Hg2WO4 (mercury(I) tungstate) [C2/c, monoclinic], gap: G0W0, wavelength: 589, thickness: 500 by r²SCAN with independent particles and G0W0's gap, at long wavelengths -> long-wavelength refractive index (IPA) 2.27, Δn(ω→0) in the IPA 0.377
MgNi4O8 [R-3m], gap: HSE06, wavelength: 589, thickness: 200 by r²SCAN+U with independent particles and HSE06's gap, at long wavelengths -> long-wavelength refractive index (IPA) 2.57, Δn(ω→0) in the IPA 0.438
NaGeN [P6_3mc, hexagonal], gap: own, wavelength: 589, thickness: 500 by r²SCAN+rVV10 with independent particles and r²SCAN+rVV10's gap, at long wavelengths -> long-wavelength refractive index (IPA) 2.57, Δn(ω→0) in the IPA 0.280
tetragonal CaTiO3 [I4/mcm], gap: HSE06, wavelength: 589, thickness: 500 by r²SCAN with independent particles and HSE06's gap, at long wavelengths -> long-wavelength refractive index (IPA) 2.23, Δn(ω→0) in the IPA 0.005; vs measured: CaTiO3 (perovskite, Pnma): size of the birefringence = 0.017 (at 589 nm); CaTiO3 (perovskite, orthorhombic, Pnma): refractive index = 2.38 (at 589 nm)
tetragonal spinel lithium zinc niobate, gap: own, wavelength: 589, thickness: 500 by r²SCAN with independent particles and r²SCANh's gap, at long wavelengths -> long-wavelength refractive index (IPA) 2.051, Δn(ω→0) in the IPA 0.006
RbPbIO6 [P6322], gap: HSE06, wavelength: 589, thickness: 500 by r²SCAN with independent particles and HSE06's gap, at long wavelengths -> long-wavelength refractive index (IPA) 1.80, Δn(ω→0) in the IPA 0.104
brownmillerite barium indium oxide, gap: own, wavelength: 589, thickness: 500 by r²SCAN with independent particles and r²SCANh's gap, at long wavelengths -> long-wavelength refractive index (IPA) 1.99, Δn(ω→0) in the IPA 0.080
ZnSn3Nb2O9 [Cm], gap: HSE06, wavelength: 589, thickness: 500 by r²SCAN with independent particles and HSE06's gap, at long wavelengths -> long-wavelength refractive index (IPA) 2.309, Δn(ω→0) in the IPA 0.050
double perovskite Ca2FeWO6, gap: own, wavelength: 500, thickness: 500 by r²SCAN+U with independent particles and r²SCAN+U's gap, at long wavelengths -> long-wavelength refractive index (IPA) 2.26, Δn(ω→0) in the IPA 0.093
ZrO2 (zirconium(IV) oxide) [P4_2/nmc, tetragonal], gap: own, wavelength: 589, thickness: 500 by r²SCAN+rVV10 with independent particles and r²SCAN+rVV10's gap, at long wavelengths -> long-wavelength refractive index (IPA) 2.26, Δn(ω→0) in the IPA 0.109; vs measured: ZrO2 (phase not stated): size of the birefringence = 0.07; ZrO2 (tetragonal, P42/nmc): refractive index = 2.05 (film, visible region, approximate)
Ba4SbCl5 [Immm, orthorhombic], gap: own, wavelength: 2000, thickness: 500 by r²SCAN with independent particles and HSEsol's gap, at long wavelengths -> long-wavelength refractive index (IPA) 2.02, Δn(ω→0) in the IPA 0.061
spinel magnesium scandium selenide [Fd-3m, cubic], gap: HSE06, wavelength: 589, thickness: 500 by r²SCAN with independent particles and HSE06's gap, at long wavelengths -> long-wavelength refractive index (IPA) 2.54, Δn(ω→0) in the IPA 0.000
SrTa6O16 [Cm, monoclinic], gap: own, wavelength: 589, thickness: 500 by r²SCAN with independent particles and r²SCANh's gap, at long wavelengths -> long-wavelength refractive index (IPA) 2.14, Δn(ω→0) in the IPA 0.201
La5Si3O13 [P6_3/m, hexagonal], gap: own, wavelength: 589, thickness: 500 by r²SCAN with independent particles and r²SCAN0's gap, at long wavelengths -> long-wavelength refractive index (IPA) 2.051, Δn(ω→0) in the IPA 0.125
Ga2TeS2 [I4_1md, tetragonal], gap: G0W0, wavelength: 589, thickness: 500 by r²SCAN with independent particles and G0W0's gap, at long wavelengths -> long-wavelength refractive index (IPA) 2.37, Δn(ω→0) in the IPA 0.017
Ge2TeSe2 [Cc, monoclinic], gap: HSE06, wavelength: 589, thickness: 500 by r²SCAN+rVV10 with independent particles and HSE06's gap, at long wavelengths -> long-wavelength refractive index (IPA) 2.713, Δn(ω→0) in the IPA 0.418
Ba2CuScO4 [P4/mmm, tetragonal], gap: HSE06, wavelength: 589, thickness: 500 by r²SCAN with independent particles and HSE06's gap, at long wavelengths -> long-wavelength refractive index (IPA) 2.03, Δn(ω→0) in the IPA 0.010
Li2GeTe3 [Cmc2_1, orthorhombic], gap: own, wavelength: 589, thickness: 500 by r²SCAN with independent particles and HSEsol's gap, at long wavelengths -> long-wavelength refractive index (IPA) 2.62, Δn(ω→0) in the IPA 0.174
InSbTe3 [R3m, rhombohedral], gap: own, wavelength: 589, thickness: 500 by r²SCAN with independent particles and HSEsol's gap, at long wavelengths -> long-wavelength refractive index (IPA) 4.99, Δn(ω→0) in the IPA 0.192
InGaSe3 [P6_1, hexagonal], gap: own, wavelength: 589, thickness: 500 by r²SCAN with independent particles and r²SCANh's gap, at long wavelengths -> long-wavelength refractive index (IPA) 2.562, Δn(ω→0) in the IPA 0.032
AgPS [Pnma, orthorhombic], gap: HSE06, wavelength: 589, thickness: 500 by r²SCAN with independent particles and HSE06's gap, at long wavelengths -> long-wavelength refractive index (IPA) 2.891, Δn(ω→0) in the IPA 0.141